Simulation summary

Formula  Case  Functional  Remark  Isotropic ¹⁹⁷Au hyperfine coupling a [MHz]  Axial ¹⁹⁷Au hyperfine coupling b (A∥ = a + 2b) [MHz]
c-Si  nearest-neighbor Au(Si)–C(i) pair, charge -2, spin 1/2, about Cs symmetry, nucleus: Au with 5 Si at 2.42 to 2.52 Å, part of the defect, 3.48 Å from the atom with the most spin  r²SCAN on HSE06 geometries  transition-metal guests' couplings missed their lab check; another electronic state than HSE06's  -15.3  10.2